Computed values

According to MS-PBEl, NaAuC2 (space group P4/mmm) has a volume per atom of 19 Å³ per atom. At the PBEsol level, a NpAs2(100) slab (space group P4/nmm) (3.9 Å thick layer) shows a density of electronic states g(E) within roughly 0.2 eV on either side of the Fermi level of 2.282 states/eV per atom, a spin polarisation near the Fermi level of 91.54 % and a highest spin moment of any atom of 2.902 μB.